Computed values

zinc-blende ZnS (space group F-43m), Na on Zn's site next to a vacancy of S, in its lowest form at each charge
functional: DD-r2SCAN
remark: not checked against measurements
minimum eigenvalue of the elastic dipole tensor P(q = -1), electron chemical potential at the VBM (positive for a defect that expands the host): -9.7 eV
intermediate principal double-force moment of the defect (elastic dipole, positive = expansive), charge -1, Fermi level at the top of the valence band: -9.7 eV
maximum principal elastic dipole, charge -1, EF − E_VBM = 0 (positive for expansion): -2.8 eV

α-cristobalite SiO2(101) with 4.9 single silanols per nm², band of the Mo-Cl stretch of Cl bonded to Mo (one mode per cell) at the reacting site after the step O-MoCl4* + AlMe3 → O-MoMeCl3* + AlMe2Cl (earlier: MoCl5 binds at O-H and loses Cl as HCl), 1.6 nm² cell
functional: rev-vdW-DF2
remark: such values missed their lab check in r2SCAN+rVV10; the product may have lower forms; less sure, as it couples to atoms that were held
harmonic wavenumber: 391 cm⁻¹

the reaction H2O2* → 2 OH* on Rh(111) precovered with 2.5 Me-amd per nm², 1.57 nm² cell, Me-amd: N,N'-dimethylacetamidinate
functional: r2SCAN+rVV10//rev-vdW-DF2
remark: not checked against measurements; the slab's lower magnetic state isn't used
ΔE_rxn (species adsorbed separately): -3.04 eV

amorphous GaZnO_x (Ga/Zn = 1/1), O atom (neighbours Ga at 1.83 Å (which has 4 O), Ga at 1.90 Å (4 O), Zn at 1.98 Å (4 O); 3.75 Å from the defect) at an O vacancy (charge 0; the missing O was bonded to 2 Ga and 2 Zn; nearest metals Ga at 1.2 Å, Ga at 1.6 Å, Zn at 2.4 Å, Zn at 2.4 Å and Zn at 3.4 Å)
functional: r2SCAN ΔSCF
remark: not checked against measurements; a learned potential made the glass
O 1s BE shift vs. mean O BE of the defect-free film: -0.28 eV

RuCl2(CO)3(ads) → RuCl2(CO)2(ads) + CO(ads) on the Al-terminated (100) surface of RuAl at a CH3CH(CH2)CH3 precoverage of 1.9 nm⁻², 1.07 nm² cell
functional: harmonic transition-state theory on RPBE//rev-vdW-DF2
remark: may be too fast, as any rise to the separated fragments isn't counted
log10 of the unblocked reaction probability per gas-surface encounter at 300 °C (no blocking by the layer): 0.0

amorphous GaZnO_x (Ga/Zn = 2/1), O atom (neighbours Ga at 1.87 Å (which has 4 O), Ga at 1.93 Å (3 O), Zn at 2.09 Å (5 O), Zn at 2.16 Å (4 O); 2.83 Å from the defect) at an O vacancy (charge +1; the missing O was bonded to 2 Ga and 1 Zn; nearest metals Ga at 1.9 Å, Zn at 2.2 Å, Ga at 2.7 Å, Ga at 3.1 Å and Ga at 3.3 Å)
functional: DFT-r2SCAN
remark: a learned potential made the glass; this form is never the stable one in HSE06
spin-up minus spin-down s-electron count in the atomic PAW sphere: 0.007 electrons
p component of the local spin magnetization in the PAW sphere: 0.047 electrons

diamond cubic Si (space group Fd-3m), Pt on Si's site next to Zn on Si's site, charge -1, spin 1/2, about Cs symmetry, nucleus: Si with 4 Si at 2.35 to 2.36 Å, 3.92 Å from the atom with the most spin, mean of 2 alike
functional: DD-PBE0 on HSE06 geometries
remark: sensitive to the k-mesh; rough, as it's sensitive to the k-mesh; the isotropic part lacks core polarization
²⁹Si Fermi contact term: -23.0 MHz
silicon-29 dipolar hyperfine coupling constant (A∥ − A_iso)/2: -3.65 MHz

reaction Ni(EtCp)2* → Ni(EtCp)* + (EtCp)* on Al/Ni-terminated NiAl(110) precovered with 7.3 CH3 per nm², 1.64 nm² cell
functional: RPBE//rev-vdW-DF2
remark: the barrier may be too high, as the path starts above the reactants' lowest state; a lower path, on which other bonds change too, may exist; the reactant is unbound in this method, so this means little
intrinsic activation energy of the surface step, from the adsorbed reactant: 3.56 eV

reaction Sc(MeCp)3(g) + 1/3 Si3H8(g) → ScSi(s) + 3 cyclo[C(CH2)CHCHCHCH](g) + 17/6 H2(g)
functional: ωB97M(2) with measured sublimation enthalpies and rev-vdW-DF2's formation energy of the solid
remark: the same calculation in ωB97M-V missed its lab check
enthalpy change of the reaction at 298 K: 5.32 eV

amorphous Ga-Zn oxide (Ga:Zn = 1:2), Zn atom (bonded to 4 O; 3.38 Å from the defect) at interstitial H (charge -1; as H on metal; nearest metals Ga at 1.6 Å, Zn at 2.9 Å, Zn at 3.1 Å, Ga at 3.2 Å and Zn at 3.4 Å)
functional: LAK on r2SCAN geometries
remark: such values missed their lab check; a learned potential made the glass; usually not the lowest form at this charge
⁶⁷Zn quadrupolar coupling constant C_Q: 12.7 MHz

lithium and gallium co-doped ZnO, rocksalt phase, at 25% and 25% of the cation sites, respectively, stress-free, one quasi-random Zn24Li12Ga12O48 cell
functional: r2SCAN+rVV10
O effective coordination number: 5.6
mean bond distance of O to its bonded neighbours: 2.078 Å

tetragonal SrTiO3 (space group I4/mcm), Tc on Ti's site, charge +1, spin 1, about C1 symmetry, nucleus: O with 1 Tc at 1.93 Å, 1 Ti at 2.04 Å and 2 Sr at 2.69 Å, 1.93 Å from the atom with the most spin
functional: DD-PBE0 on HSE06 geometries
remark: some of the distortion may be the host's own
isotropic part of the ¹⁷O hyperfine tensor: -0.64 MHz
anisotropic part b of the ¹⁷O hyperfine interaction (A∥ = a_iso + 2b): -6.19 MHz
¹⁷O quadrupole coupling constant: -2.31 MHz
net spin within the atom's Voronoi cell: 0.062 electrons

bare molybdenum (110) substrate, band of the Si-C stretch of CH3 bonded to Si (one mode per cell) at the reacting site after the step SiHMe3 → SiMe3* + H*, 1.1 nm² cell
functional: rev-vdW-DF2
remark: such values missed their lab check in r2SCAN+rVV10; the product may have lower forms
harmonic wavenumber: 644 cm⁻¹

gas-phase dissociative ionization e⁻ + ScCl2(NEt2) → ScCl2 + NEt2⁺ (rearranged) + 2 e⁻
functional: ωB97M-V//ωB97X-D3(BJ)
remark: not checked against measurements; unsure, as CCSD(T) disagrees
thermodynamic energy threshold E_thr at 0 K: 8.90 eV

capacitor at V = 0 (film: wurtzite GaN (0001), both electrodes: VN (111) with V termination), 8 cation planes thick, rock-salt VN strained to fit the film, single domain, planes counted from the interface that the polarization points away from
functional: r2SCAN+rVV10
remark: not checked against measurements; an interface reacted
DOS(EF) of cation plane 7: 0.016 per eV per cation
DOS(EF) of cation plane 8: 0.071 per eV per cation

Y2O3(111) (bixbyite, Ia-3, clean surface), etch step (*Cl)2(*O)2(*OH)3YCl → the surface without it + YCl3(g) (YCl3 leaving; once the site has reacted with 3 HCl), 1.94 nm² cell
functional: r2SCAN+rVV10
remark: not checked against measurements
reaction energy ΔE with the products at infinite separation: 5.58 eV
desorption energy E_des of the volatile product: 3.88 eV

2H-aluminium nitride, Hf-for-Al substitution paired with a B-for-Al substitution, charge 0, spin 1/2, about C1 symmetry, nucleus: Al with 4 N at 1.89 to 1.90 Å, 5.33 Å from the atom with the most spin
functional: PBEsol on HSE06 geometries
remark: the isotropic part lacks core polarization
isotropic hyperfine parameter a for ²⁷Al: 48.9 MHz
²⁷Al anisotropic hyperfine constant b (A∥ = a + 2b): 1.59 MHz

gaseous Cr(CO)5(NCMe), name: (acetonitrile)pentacarbonylchromium
functional: ωB97M-V//ωB97X-D3(BJ)
cation relaxation energy (E_relaxed − E_neutral geometry): -0.39 eV

3C-carborundum (space group F-43m), Ag-for-Si substitution, neutral, 3 unpaired electrons
functional: HSE06 (partly with r2SCAN force constants) + T-matrix
remark: not checked against measurements; leaves out scattering by the defect's spin or reorientation; from a small supercell, whose images affect the defect strongly
minimum resonant phonon-scattering frequency, sharp or broad, from the phase shifts δ(ω): 3.8 THz

Ir(hfac)(CO)2* → Ir(CF3C(O)CC(CF3)O)(CO)2* + H* on Ir(211) at 2.2 B per nm² precoverage, 1.82 nm² cell, hfac: hexafluoroacetylacetonate
functional: r2SCAN+rVV10//rev-vdW-DF2
remark: the same calculation in rev-vdW-DF2 missed its lab check on clean surfaces' barriers; it binds differently on the clean surface
ΔETS relative to the clean surface (gas-phase reference for both): 0.52 eV

W (space group Im-3m), dissolved Sb
functional: PBEsol on r2SCAN geometries
remark: the same calculation in r2SCAN missed its lab check on differences between solutes
equilibrium Ea for diffusion via vacancies, from the ground-state site: 4.84 eV

zincblende cadmium(II) telluride (space group F-43m), Cd vacancy defect paired with a F-for-Te substitution, charge +1, Cs symmetry, local vibrational mode: the 2nd highest of 2 found about its light atoms
functional: DFT-r2SCAN
remark: the structure may be metastable in r2SCAN
harmonic wavenumber: 211 cm⁻¹
harmonic wavenumber for a supercell of 64 lattice sites with single-k-point sampling: 212 cm⁻¹

amorphous In-Ga-Zn oxide (In:Ga:Zn = 3:1:1), In atom (bonded to 6 O; 3.64 Å from the defect) at an O vacancy holding two H (charge +2; as one H on metal and a hydroxyl; the missing O was bonded to 2 In and 1 Ga; nearest metals Ga at 1.7 Å, In at 2.3 Å, In at 2.9 Å, In at 3.3 Å and Zn at 3.4 Å)
functional: HSE06 on r2SCAN geometries
remark: such values missed their lab check, which had only other elements; a learned potential made the glass; includes a lasting rearrangement of the glass
¹¹⁵In nuclear quadrupole coupling constant (C_Q): 87 MHz

GaAs(110) with one OH on each surface Ga atom and one H on each surface As atom, surface O atom (bonded to Ga, and to In of the adsorbate; level with the adsorbate-free surface's top heavy atom) beside the adsorbed product of the step O-H* + InMe3 → O-InMe2* + CH4, coverage 0.74 per nm²
functional: PBEsol ΔSCF on r2SCAN+rVV10 geometries
remark: its lab check passed, but had no case like this; the surface is metastable, as it has a lower form; the product may have lower forms
O 1s binding energy (referenced to the vacuum level of the adsorbate-free surface, calibrated to one measured line): 533.71 eV